Bi2 Ge1 O5 in Cmc2_1, no. 36, under biaxial strain of -1% in the (100) plane by r²SCAN → longest distance from O to its first shell of neighbours 2.790 Å, strain normal to the (100) plane 0.758 %
O2 Sr1 in Pnma, no. 62 by PBEsol → longest distance from O to its first shell of neighbours 1.486 Å
SrSnO3 in Imma, at 5 GPa by HSE06 → longest distance from O to its first shell of neighbours 2.037 Å, change in volume -2.827 %
monoclinic BaBiO3 in C2/m, -3% uniaxial strain along [001] by HSE06 → longest distance from O to its first shell of neighbours 2.325 Å, mean transverse strain 1.036 %
Na2SeO4 in Cmcm by r²SCAN → longest distance from O to its first shell of neighbours 1.664 Å
La2YCu3O6 in C2/m, +1.5% biaxial strain in the (001) plane by PBEsol → longest distance from O to its first shell of neighbours 1.805 Å, strain normal to the (001) plane -1.968 %
Ba2 O6 Sr1 W1 in C2/m, no. 12, under biaxial strain of +1.5% in the (010) plane by HSE06 → longest distance from O to its first shell of neighbours 1.937 Å, strain normal to the (010) plane -1.259 %
O3 Sn1 Zr1 in Amm2, no. 38, under biaxial strain of -0.5% in the (010) plane by HSE06 → longest distance from O to its first shell of neighbours 2.263 Å, strain normal to the (010) plane 0.397 %
Ba1 O5 Ti2 in Pnma, no. 62, under biaxial strain of +0.75% in the (100) plane by r²SCAN → longest distance from O to its first shell of neighbours 2.016 Å, strain normal to the (100) plane -0.960 %
As3 Li1 O8 in C2/m, no. 12, under biaxial strain of +3% in the (001) plane by r²SCAN → longest distance from O to its first shell of neighbours 1.870 Å, strain normal to the (001) plane -1.321 %
Pb3MoO6 in C2/m, -2% biaxial strain in the (001) plane by HSE06 → longest distance from O to its first shell of neighbours 1.948 Å, strain normal to the (001) plane 2.347 %
ZrO2 in Pca21 by HSE06 → longest distance from O to its first shell of neighbours 2.268 Å
alpha-MoO3 in Pnma, no. 62, under biaxial strain of +2.4% in the (010) plane by r2SCAN+rVV10 → longest distance from O to its first shell of neighbours 1.940 Å, strain normal to the (010) plane -0.718 %
CH7N7O4 in Pc, no. 7, under biaxial strain of -3% in the (001) plane by r2SCAN+D3(BJ) → longest distance from O to its first shell of neighbours 1.247 Å
CH3N3O2S in P-1, no. 2, 1 GPa by r2SCAN+D3(BJ) → longest distance from O to its first shell of neighbours 1.438 Å, change in volume -6.102 %
C2H6O6 in P2_1/c, no. 14 by HSE06+D3 → longest distance from O to its first shell of neighbours 1.363 Å
Ca2 O4 Ru1 in Cmce, no. 64, 16 GPa by r²SCAN → longest distance from O to its first shell of neighbours 2.198 Å, change in volume -8.199 %
CaGe2O5 in P-1, -1.5% biaxial strain in the (001) plane by HSE06 → longest distance from O to its first shell of neighbours 1.949 Å, strain normal to the (001) plane 0.945 %
C4 O2 Se4 in P2_1/c, no. 14, 1.5 GPa by HSE06+D3 → longest distance from O to its first shell of neighbours 1.203 Å, change in volume -12.22 %
gamma-TeO2, +1% uniaxial deformation along [001] by HSE06 → longest distance from O to its first shell of neighbours 2.070 Å, mean transverse strain -0.190 %
C4H4O2 in P-1, no. 2, 4 GPa by HSE06+D3 → longest distance from O to its first shell of neighbours 1.238 Å, change in volume -18.10 %
Br2 Mo1 O1 in C2/m, no. 12, under biaxial strain of +2.4% in the (100) plane by r2SCAN+rVV10 → longest distance from O to its first shell of neighbours 1.929 Å, strain normal to the (100) plane -1.990 %
As2 O9 S2 in P2_1/c, no. 14, 0.5 GPa by r2SCAN+D3(BJ) → longest distance from O to its first shell of neighbours 1.759 Å, change in volume -2.527 %
F1 O2 Pd1 in C222_1, no. 20 by r²SCAN → longest distance from O to its first shell of neighbours 1.316 Å
Ga4 O8 Ti1 in C2/m, no. 12, 4 GPa by r²SCAN → longest distance from O to its first shell of neighbours 2.051 Å, change in volume -2.349 %
Bi1 Nb1 O4 in C2/c, no. 15, under biaxial strain of -1.5% in the (010) plane by HSE06 → longest distance from O to its first shell of neighbours 1.915 Å, strain normal to the (010) plane 1.403 %
double perovskite Ca3WO6, 4.5 GPa by HSE06 → longest distance from O to its first shell of neighbours 1.923 Å, change in volume -3.189 %
O8 S1 Se1 Te2 in Cm, no. 8, +0.5% uniaxial deformation along [010] by r²SCAN → longest distance from O to its first shell of neighbours 2.060 Å, mean transverse strain -0.088 %
CH7F5N6O2S in P-1, at 2 GPa by r2SCAN+D3(BJ) → longest distance from O to its first shell of neighbours 1.255 Å, change in volume -9.011 %
Ca3SiO in Pnma by HSE06 → longest distance from O to its first shell of neighbours 2.367 Å
As1 O8 Sc2 V1 in Amm2, no. 38 by HSE06 → longest distance from O to its first shell of neighbours 1.761 Å
F1 Lu1 O3 Se1 in P-1, no. 2 by r²SCAN → longest distance from O to its first shell of neighbours 1.733 Å